First-principles data

- Rb2Cd3O4 (C2/c): DFT (r2SCAN) E_above_hull 4 meV atom⁻¹, cohesive energy per atom 3.04 eV per atom, theoretical density 5.61 g/cm³
- CaCo₄O₈ (C2/m, No. 12): r²SCAN+U distance between the nearest cobalt and oxygen atoms 1.86 angstrom, distance between the nearest calcium and oxygen atoms 2.37 angstrom